Formula  Case  Functional  Remark  Desorption energy of the etch product [eV]
δ-ZnCl2(100) surface  reaction Zn(acac)2* → Zn vacancy + Zn(acac)2(g) at a top Zn atom (originally bonded to 4 Cl), surface unit cell of 1.82 nm²  ωB97M-V//r2SCAN+rVV10  not checked against measurements  1.99
(100) crystal plane of beta-phase ZrF4, as a surface  reaction Zr(NH2)* + 3 F* → Zr vacancy + ZrF3(NH2)(g) at a top Zr atom (originally bonded to 6 F), surface unit cell of 1.54 nm²  RPBE//r2SCAN+rVV10  not checked against measurements  0.92
amorphous HfF4  reaction Hf(C2H5)* + 3 F* → Hf vacancy + HfF3(C2H5)(g) at a top Hf atom (originally bonded to 6 F), 1.39 nm² cell  rev-vdW-DF2//r2SCAN+rVV10  not checked against measurements; one site of one small amorphous model  2.24
fluorinated (0001)-oriented alpha-phase Al2O3, fluorine areal density 10.2×10¹⁴ cm⁻²  reaction Al(Me2amd)* + 2 F* → Al vacancy + AlF2(Me2amd)(g) (Me2amd = N,N'-dimethylacetamidinate) at a top Al atom (originally bonded to 3 F and 3 O), for a reconstructed variant of the surface, lateral cell area 1.37 nm²  r2SCAN+rVV10  not checked against measurements; the starting site has a lower form; the surface has many rebuilt forms, and lower ones may exist  5.46
(110) facet of ZnF2  reaction Zn(hfac)* + F* → Zn vacancy + ZnF(hfac)(g) at a top Zn atom (originally bonded to 5 F), surface unit cell of 1.65 nm²  RPBE//r2SCAN+rVV10  not checked against measurements  0.73
bare bixbyite Y2O3(111)  reaction YCl3(PMe3)* + 3 H* (on O) → Y vacancy holding 3 H + YCl3(PMe3)(g) at a top Y atom (originally bonded to 5 O), 1.94 nm² cell  rev-vdW-DF2//r2SCAN+rVV10  not checked against measurements; a state may be metastable  5.97
fluorinated monoclinic ZrO2(-111) surface at a F coverage of 18.0 nm⁻²  reaction Zr(hfac)2* + 2 F* → Zr vacancy + ZrF2(hfac)2(g) at a top Zr atom (originally bonded to already come out onto the surface, 6.4 Å from its site, and has 6 F), for a reconstructed variant of the surface, lateral cell area 1.33 nm²  rev-vdW-DF2//r2SCAN+rVV10  not checked against measurements; crowded by its periodic images; the surface has many rebuilt forms, and lower ones may exist; the surface is metastable, as it has a lower form  2.45
amorphous HfO2 with 6.7 F per nm²  reaction Hf(acac)3* + F* → Hf vacancy + HfF(acac)3(g) at a top Hf atom (originally bonded to 5 F and 1 O), 1.19 nm² cell  ωB97M-V//r2SCAN+rVV10  not checked against measurements; a state may be metastable; crowded by its periodic images; one patch of a glass that a learned potential made; the surface is metastable, as it has a lower form  5.02
adsorbate-free In2O3(111) (bixbyite)  reaction InCl3(PMe3)* + 3 H* (on O) → In vacancy holding 3 H + InCl3(PMe3)(g) at a top In atom (originally bonded to 5 O), surface unit cell of 1.78 nm²  r2SCAN+rVV10  not checked against measurements; a state may be metastable; the last uptake includes an O atom's return to its site  2.67
(01-12) facet of InF3  reaction In(CO)* + 3 F* → In vacancy + InF3(CO)(g) at a top In atom (originally bonded to 6 F), surface unit cell of 1.17 nm²  r2SCAN+rVV10  not checked against measurements  4.84
GaF3(01-12) with a single extra GaF3 formula unit  reaction Ga(CH3)* + 2 F* → GaF2(CH3)(g) at the added Ga atom (originally bonded to 6 F), surface unit cell of 2.01 nm²  RPBE//r2SCAN+rVV10  not checked against measurements  1.08
fluorinated wz-ZnO(10-10), 11.9 F nm⁻²  reaction ZnI2* → Zn vacancy + ZnI2(g) at a top Zn atom (originally bonded to 4 F and 1 O), surface unit cell of 1.34 nm²  r2SCAN+rVV10  not checked against measurements; a state may be metastable; the surface is metastable, as it has a lower form  2.64
α-AlF3(01-12) with one added AlF3 unit  reaction Al(hfac)3* → Al(hfac)3(g) at the added Al atom (originally bonded to 5 F), 1.92 nm² cell  r2SCAN+rVV10  not checked against measurements; a state may be metastable  3.60
(10-14) facet of CoCl2  reaction Co(py)* + 2 Cl* → Co vacancy + CoCl2(py)(g) (py = pyridine) at a top Co atom (originally bonded to 5 Cl), surface unit cell of 1.49 nm²  r2SCAN+rVV10  not checked against measurements  2.71
(100) facet of HfF4  reaction Hf* + 4 F* → Hf vacancy + HfF4(g) at a top Hf atom (originally bonded to 6 F), surface unit cell of 1.52 nm²  rev-vdW-DF2//r2SCAN+rVV10  not checked against measurements  2.69
NiCl2(10-14) with one added NiCl2 unit  reaction Ni(py)2* + 2 Cl* → NiCl2(py)2(g) (py = pyridine) at the added Ni atom (originally bonded to 4 Cl), 1.44 nm² cell  HSE06-D3(BJ)//r2SCAN+rVV10  not checked against measurements; a structure isn't fully relaxed; another spin state is close in energy  1.94